DFT results

| Crystal | Space group | Case | Method | Result |
|---|---|---|---|---|
| CoBr$_2$ | P$\bar{3}$m1, trigonal | isolated sheet, layer count 4 | mTASK | valence band maximum below the vacuum level 6.64 eV |
| Sc$_4$CPb$_2$ | I4/mmm, tetragonal | - | hybrid DFT (HSE06) | mean atomic volume 21.5 Å^3/atom |
| Np$_2$Pt$_2$In (100) surface | P4/mbm, tetragonal | 3.8 Å thick film | r²SCAN+SOC | calculated E$_g$ 0.00 eV |
| YSc$_2$Pd$_3$ (110) surface | P4/mmm, tetragonal | 7.1 Å thick film | DFT (r2SCAN) | mean nearest-neighbor separation 2.769 Å; film thickness t from the outermost nuclear positions 5.100 Å; shortest interatomic distance d$_{min}$ 2.667 Å |
| MoPt$_2$Cu | P4/mmm, tetragonal | point defect $\mathrm{W_{Mo}}$, 1 of 8 replaced | r²SCAN+SOC | energy of substitution 0.16 eV |
| anti-Th3P4-type Gd$_4$Sb$_3$ | - | point defect $\mathrm{P_{Sb}}$, 1 of 12 replaced | DFT (r2SCAN) | DOS within ~0.4 eV of E$_F$ 0.408 states/eV per atom; spin polarization near the Fermi level 48.63 %; net spin magnetization integrated over the cell 124 μB; largest on-site spin moment 7.504 μB |
| BaMgAu$_2$Zn (100) surface | I$\bar{4}$m2, tetragonal | 6.5 Å thick film | hybrid DFT (HSE06) | DOS within ~0.2 eV of E$_F$ 0.359 states/eV per atom |
| KRh2As2 | I4/mmm | (100) surface, 7.9 Å film | DFT (r2SCAN) | mean nearest-neighbor separation 2.612 Å; film thickness t from the outermost nuclear positions 6.518 Å; shortest interatomic distance d$_{min}$ 2.333 Å |
| TlMnCl$_3$ (001) surface | Pnma, orthorhombic | 7.2 Å thick film | DFT (PBEsol) | largest on-site spin moment 4.379 μB |
| Cu$_6$GaO$_8$ | I4/mmm, tetragonal | point defect $\mathrm{Ni_{Cu}}$, 1 of 12 replaced | r²SCAN+rVV10 | DOS within ~0.4 eV of E$_F$ 0.428 states/eV per atom |
| KCN | Pmmn | (001) surface, 10.5 Å film | MVS | calculated E$_g$ 5.31 eV |
| MgTi$_2$Pd$_9$ | P4/mmm, tetragonal | neutral point defect $\mathrm{Mg_{Pd}}$ (site 4 of 4), calculated in a cell of 48 atoms | DFT (r2SCAN) | DOS within ~0.4 eV of E$_F$ 0.444 states/eV per atom |